Simulation summary

Q: What does HSE06 ΔSCF give for an O atom (bonded to 2 Si at 1.60 to 1.62 Å with an angle of 116°; 2.6 Å from the defect's centre; 4.1 Å into the amorphous Si2N2O from the other interface) at a Si dangling bond (backed by two N and one O) with added OH (charge 0; 3.9 Å into the amorphous Si2N2O from the interface) in a stack of (001)Si/Si2N2O structure (remark: atoms' shifts narrowly missed their lab check; one small model of the interface)?
A: The O 1s XPS peak shift toward higher binding energy from the average position inside the amorphous Si2N2O before the defect is introduced is 0.74 eV.

Q: What does r²SCAN ΔSCF give for an O atom (of a hydroxyl; neighbours Ga at 1.88 Å (which has 4 O), In at 2.12 Å (6 O); H at 0.994 Å; 0.99 Å from the defect) at interstitial H (charge +1; as a hydroxyl; nearest metals Ga at 2.5 Å, In at 2.7 Å, In at 2.7 Å, Ga at 2.8 Å and In at 3.1 Å) in amorphous In-Ga oxide (In:Ga = 1:1) (remark: a learned potential made the glass; without the cell's charged background, about 0.2 eV higher per unit of positive charge)?
A: The ΔE_B(O 1s) with respect to the pristine-film O average is 0.92 eV.

Q: What does HSE06 ΔSCF on r²SCAN geometries give for an O atom (of a hydroxyl; neighbours Ga at 1.90 Å (which has 4 O), In at 2.27 Å (6 O), In at 2.35 Å (6 O); H at 0.972 Å; 0.97 Å from the defect) at interstitial H (charge +1; as a hydroxyl; nearest metals Ga at 2.3 Å, In at 2.6 Å, Ga at 2.7 Å, In at 2.9 Å and In at 2.9 Å) in amorphous oxide of In and Ga in the atomic ratio 1:5 (remark: a learned potential made the glass; without the cell's charged background, about 0.2 eV higher per unit of positive charge)?
A: The ΔE_B(O 1s) with respect to the pristine-film O average is 1.91 eV.

Task: estimate the HSE06 ΔSCF result for an O atom (bonded to 3 Al at 1.81 to 1.88 Å; 1.8 Å from the defect's centre; 3.6 Å into the amorphous Al2O3 from the interface) at an O vacancy (charge +2; 5.2 Å into the amorphous Al2O3 from the interface) in a stack of a-Al2O3 on a-SiO2 (remark: atoms' shifts narrowly missed their lab check; one small model of the interface; includes a wider rearrangement of the stack).
Answer: O 1s BE shift vs. the same atom without the defect 0.95 eV